[r²SCAN+rVV10] rhombohedral TlPrTe2 in R-3m: density = 6.82 g/cm³, energy above competing phases = -25 meV/atom; vs experiment: density = 6.76 g/cm³ (α-NaFeO2 type, X-ray density)